Within r2SCANh, SnGeSi14 in Amm2 (remark: doubtful: it includes the strain energy of another functional's geometry) is found to have a mixing energy relative to GeSi$_{7}$ and SnSi$_{7}$ in the I-42m structure of 5.075 meV/atom.